| compound | symmetry | method | second-order elastic constant C44 [GPa] | Poisson's ratio from the Hill-averaged bulk and shear moduli | speed of sound (longitudinal, polycrystalline) [km/s] | transverse elastic wave velocity in the polycrystal [km/s] | Debye characteristic temperature from elastic data [K] |
|---|---|---|---|---|---|---|---|
| TiPdAl | P63/mmc | PET-OMat-S (machine-learned potential) | 26.37 | 0.343 | 5.576 | 2.726 | 366.0 |